| crystal | symmetry | functional | Cs 5p electron count per atom (filled states) | Cs 5p-band center vs. VBM (occupied states) [eV] | Re 5d electron count per atom (filled states) | Re 5d-band center vs. VBM (occupied states) [eV] | Cl 3p electron count per atom (filled states) | Cl 3p-band center vs. VBM (occupied states) [eV] |
|---|---|---|---|---|---|---|---|---|
| CsReCl4 | Ama2, #40 | r2SCAN+rVV10 | 6.0 | -6.99 | 5.2 | -3.14 | 5.4 | -2.74 |